First-principles data

Al2TiO5 [Pnma] by r2SCAN -> bulk modulus 207 GPa
SrPbHg6Ti8O24 [R3] by DD-r2SCANH with spin-orbit coupling -> calculated band gap 2.81 eV